| Formula | System | Functional | Remark | Result |
|---|---|---|---|---|
| reaction SiH2I2* → SiHI2* + H* on Ni-terminated δ-Ni2Si(100) (axes b < a < c) precovered with 2.9 PF3 per nm² | A = 1.05 nm² | harmonic transition-state theory on rev-vdW-DF2 | this method missed its lab check on clean surfaces' barriers; the layer rearranges into a higher form than its reference, and a lower one may exist | log₁₀(k_−1/s⁻¹), reverse step, per site with θ = 1 for each reacting adsorbate, T = 300 °C 10.3; log10(sr) at 300 °C, with sr the reactive sticking coefficient without blocking by the layer 0.0 |
| 4H-CSi | vanadium substituting for silicon paired with fluorine substituting for carbon, 4H polytype, charge +2, spin 1, on the hexagonal site of C and the quasi-cubic site of Si, about C1 symmetry, nucleus: Si with 4 C at 1.85 to 1.91 Å, 3.1 Å from the atom with the most spin, mean of 2 alike | HSE06 | - | atomic spin population (Voronoi partitioning) 0.007 electrons; s-projected spin magnetization within the atom's PAW sphere 0.003 electrons; net p-electron spin within the atom's projector augmented-wave sphere 0.004 electrons |
| diamond cubic Si | (C(i) + Bi(Si)) complex, total spin moment of 0 μB in the +1 charge state and 1 μB in the 0 charge state, with a metastable structure in the 0 charge state | HSE06 | such values missed their lab check | reorganisation energy λ for q = +1, starting at the q = 0 equilibrium geometry 0.15 eV; electron–phonon coupling strength (Huang–Rhys factor) in charge state +1, from the geometry of charge state 0 6.9; effective phonon frequency ħΩ for charge state +1 in the +1/0 configuration coordinate diagram 21 meV; reorganisation energy λ for q = 0, starting at the q = +1 equilibrium geometry 0.11 eV; electron–phonon coupling strength (Huang–Rhys factor) in charge state 0, from the geometry of charge state +1 5.0; effective phonon frequency ħΩ for charge state 0 in the +1/0 configuration coordinate diagram 21 meV |
| amorphous In-Ga-Zn-O (In:Ga:Zn = 1:3:2) | Zn atom (bonded to 3 O; 3.14 Å from the defect) at an O vacancy holding one H (charge -1; as H on metal; the missing O was bonded to 2 In, 1 Ga and 1 Zn; nearest metals Ga at 2.1 Å, In at 2.2 Å, Zn at 2.2 Å, In at 2.4 Å and Zn at 3.2 Å) | LAK on r2SCAN geometries | such values missed their lab check; a learned potential made the glass; it may ionize in a larger cell; metals trap two of the electrons, and in HSE06 such forms are almost never as stable as charge +1; the sign means little, as η is near 1 | C_Q(⁶⁷Zn) 47.5 MHz |